Simulation summary

When monoclinic La₄C₄S₃O (No. 8) is calculated with DFT (r2SCAN), the static εr is 17. We ran DFT (PBEsol) on trigonal YScInN₃ (No. 156) (remark: without LO-TO splitting) and found that its ω_max(Γ) is 587 1/cm. We ran r2SCAN-L on trigonal Cd₄Be₂STe₅ (No. 156) and found that its electron effective mass is 0.17 m0. We ran DFT (PBEsol) on ZnCo3Al2 (P4/mmm) (remark: without LO-TO splitting) and found that its ω_max(Γ) is 399 1/cm. We ran DFT (PBEsol) on rhombohedral La₂SrSnO₆ (No. 148) and found that its orientationally averaged refractive index in the long-wavelength limit is 2.082 and its linear birefringence (e-ray index minus o-ray index) is -0.079. When tetragonal Ga₂S₃ (No. 109) is calculated with WC (remark: doubtful: it includes the strain energy of another functional's geometry), the formation energy per atom is -0.7 eV/atom. Experiment gives Ga2S3 (Cc) a formation enthalpy of -516.3 kJ/mol (298 K). When monoclinic ordered ZnTe₀.₂₅Se₀.₇₅ (No. 8) is calculated with DFT (PBEsol), the volume per atom is 28 Å³/atom. We ran DFT-LDA on Te2Se (P63mc) (remark: without LO-TO splitting) and found that its ω_max(Γ) is 199 1/cm.